Compound, Space group, Functional, E_form [eV per atom]
AlIr6Sc5, "Immm, no. 71", r2SCAN, -1.10
Bi3Ca2Ba3, "P63/mcm, no. 193", r²SCAN+rVV10, -1.06
La6Sb2PSe3, "C2/m, no. 12", r²SCAN+rVV10, -1.96
C10H7NO2, P-1, r²SCAN+rVV10, -0.13